Simulation summary

| Crystal | Symmetry | Case | lab value | Theory | Remark | Heat of formation [eV per atom] |
|---|---|---|---|---|---|---|
| Ta2PdS6 | C2/m | - | - | PBE+D3(BJ) | - | -0.96 |
| MnReGe2 | P21 | - | - | PBEsol | - | -0.06 |
| L12 TiPt3 | - | - | - | PBE | doubtful: it includes the strain energy of another functional's geometry | -0.83 |
| In6PNAs2Sb2 | Cm | - | - | PET-MAD-S 1.6 (machine-learned potential) | - | -0.16 |
| quartz-type GeO2 | - | - | formation enthalpy = -132.3 kcal/mol (hexagonal, α-quartz type, 298 K) | WC | doubtful: it includes the strain energy of another functional's geometry | -1.61 |
| CoFe | Cmmm | - | - | PBE | - | -0.01 |
| GeSb2Te4 | R3m | freestanding sheet, 1 layer thick | - | PET-MAD-S 1.6 (machine-learned potential) | doubtful: it includes the strain energy of another functional's geometry | -0.09 |
| BaSrPb2O6 | Imm2 | - | - | AM05 | - | -1.69 |
| Ga2PAs | C2/m | - | - | PBE+D3 | doubtful: it includes the strain energy of another functional's geometry | -0.30 |
| Ga5As4Sb | Imm2 | - | - | PBEsol | - | -0.26 |
| MnFeNi2 | I-4m2 | - | - | PBEsol | doubtful: it includes the strain energy of another functional's geometry | 0.06 |
| La4N3H3 | P2/m | - | - | PBEsol | - | -1.09 |